Simulation summary

Task: estimate the r²SCAN+D4 result for TiNbO4 (C2/m).
Answer: calculated band gap 0.1 eV

Q: What does DFT-r2SCAN give for UIr2AlSi (P4/nmm)?
A: The calculated band gap is 0.0 eV.